Crystal & Space group & Case & Functional & Theoretical energy band gap [eV] \\
\hline
ordered In$_{0.5}$Ga$_{0.5}$P$_{0.5}$Sb$_{0.5}$ & No. 156 & (0001) in-plane biaxial strain of +1% & r2SCAN+D3(BJ) & 0.3 \\
W4GaAlC2 & P-6m2 & on the lattice of Cr4GaAlC2 & GGA-PBEsol & 0.0 \\
ordered InSe$_{0.5}$S$_{0.5}$ & No. 187 & (0001) in-plane biaxial strain of -2% & PBE0@PBE & 2.3 \\
Sc$_{2}$Ge$_{2}$Te$_{5}$ & No. 164 & - & HSE & 1.0 \\